DFT results

RPBE//r2SCAN+rVV10 predicts that the reaction CoCl2(CO)2* → CoCl2(CO)2(g) at the added Co atom (originally bonded to 3 Co) on Co(0001) with a single adatom (A = 1.31 nm² per surface cell) (remark: not checked against measurements; a state may be metastable; another spin state is close in energy) has an energy change on desorption of the etch product of 1.98 eV. r²SCAN gives a Zn atom (bonded to 3 O; to 4 O without the defect; 2.65 Å from the defect) at an O vacancy (charge 0; the missing O was bonded to 1 In, 1 Ga and 1 Zn; nearest metals In at 1.6 Å, Ga at 1.6 Å, Zn at 2.7 Å, Zn at 3.1 Å and Ga at 3.4 Å) in amorphous form of InGaZnO4 (remark: not checked against measurements; a learned potential made the glass; with the core hole its sign may differ) an initial-state ΔBE(Zn 1s) vs. the Zn mean in the defect-free film of 0.78 eV and an initial-state ΔBE(Zn 1s) vs. the same atom without the defect of 0.87 eV. PBE0-D3(BJ)/SMD//B3LYP-D4 gives Si–Si bond scission in SiH3-SiH3 (Si cluster model) by aqueous OH⁻ (3 additional explicit water molecules, 1 M etchant, associative mechanism) (remark: this method missed its lab check) a ΔGRC relative to isolated reactants (T = 25 °C) of 28.5 kJ/mol, a Gibbs free energy change at 25 °C from the separated reactants to transition state 1 (Si-O bond-forming step) of 53.5 kJ/mol, a Gibbs free energy of the first intermediate (adduct) relative to the separated reactants at 25 °C of 39.3 kJ/mol, a G_rel of the second TS (Si–Si bond rupture, 25 °C, zero at the isolated reactants) of 43.9 kJ/mol, a ΔG of the second intermediate vs. separated reactants (bond broken, new group bound to the center, 25 °C) of 31.0 kJ/mol and a Gibbs free energy of TS3 (H transfer) relative to the separated reactants at 25 °C of 30.8 kJ/mol. PBE0-D3(BJ) predicts that the gas-phase reaction SiF2(CH3)2 → SiF2(CH2)(CH3) + H (remark: not checked against measurements) has a ΔH_rxn at 298 K of 416.4 kJ/mol and an entropy change of the reaction at 298 K and 1 bar of 132 J/(mol K). HSE06 gives Ca migration by the interstitial mechanism in HfO2 in Pca21 (path: the lowest for long-range travel along one line, charge +2) (remark: depends on the cell's size; not checked against measurements) a diffusion barrier of 2.40 eV. ωB97M-V//ωB97X-D3(BJ) gives the gas-phase dissociative ionization e⁻ + B(NMe3) → B⁺ + NMe3 + 2 e⁻ (remark: not checked against measurements) a thermodynamic threshold (T = 0 K) of 9.15 eV. rev-vdW-DF2 predicts that Si substituting for Al at the coincidence interface of Al3Sc(111) with two sheets of graphene (one solute atom per 0.87 nm², matched at 3:16 surface cells, rotated by 30°, graphene strained by 1.8% and 1.8%) (remark: not checked against measurements; an idealized interface, with no sites tried inside the graphene) has an energy of the solute at its most stable segregation site minus that on a substitutional site in bulk Al3Sc of -0.48 eV. harmonic transition-state theory on optB88-vdW//rev-vdW-DF2 gives the reaction chd* → cyclo[CH2CHCHCHCHCH]* + H* on Ru(0001) precovered with 9.8 O per nm² (1.02 nm² cell, chd: 1,3-cyclohexadiene) (remark: the same calculation in rev-vdW-DF2 missed its lab check on clean surfaces' barriers; the layer rearranges into a higher form than its reference, and a lower one may exist) a log10 of the forward rate constant in s⁻¹ at 200 °C of 10.1, a log10 of the forward rate constant in s⁻¹ at 300 °C of 10.7 and a log10 of the forward rate constant in s⁻¹ at 400 °C of 11.1.